Computed values

formula & space group & system & method & remark & energy of formation [eV] \\
\hline
CaRu6P4 & P-6m2 & neutral P vacancy (6-fold site), 33-atom cell, from the pure elements & HSE06 & doubtful: it includes the strain energy of another functional's geometry & 5.23 \\